First-principles data

compound & symmetry & theory & result \\
\hline
C$_6$H$_8$N$_2$O$_4$ & P2$_1$/c & r2SCAN+rVV10 & electron mass parallel to the a-axis 2.7 m_e; electron effective mass along b 9.9 m_e \\
BaPt$_2$In$_2$ & C2/c & r²SCAN & ΔE$_f$ -0.78 eV per atom \\
Li3Mg2ReO6 & C2/m & r²SCAN & minimum rhenium–oxygen bond distance d$_{min}$ 1.95 Å; minimum magnesium–oxygen bond distance d$_{min}$ 2.07 Å; minimum lithium–oxygen bond distance d$_{min}$ 2.12 Å \\
Cs4MgCl6 & R-3c & r2SCAN+rVV10 & mean Bader charge on cesium atoms 0.86 e; mean Bader charge on magnesium atoms 1.74 e; mean Bader charge on chlorine atoms -0.86 e \\
KHo(CO$_3$)$_2$ & C2/c & r²SCAN & electron density-of-states effective mass 1.3 m_e; N$_C$ (300 K) 3.9e+19 per cm³; energy offset of the second conduction band from the first 0.28 eV; effective hole mass 3.3 m_e; m$_h$* (DOS) 4.4 m_e; effective density of states for holes at T = 300 K 2.3e+20 per cm³ \\
Y$_2$Pd$_2$Sn & P4/mbm & r²SCAN & imaginary dielectric function ε$_2$ (interband only) at 3 eV 16; imaginary dielectric function ε$_2$ (interband only) at 5 eV 6.3 \\
NiPdAs & Pnma & r²SCAN & Ni 3d projected DOS at the Fermi level (states/eV per Ni atom) 0.67; Pd 4d projected DOS at the Fermi level (states/eV per Pd atom) 0.36; As 4s projected DOS at the Fermi level (states/eV per As atom) 0.070; As 4p projected DOS at the Fermi level (states/eV per As atom) 0.45 \\
Ba$_2$Ta$_3$WO$_{12}$ & R-3m & r2SCAN+U & electron band mass 2.50 m_e \\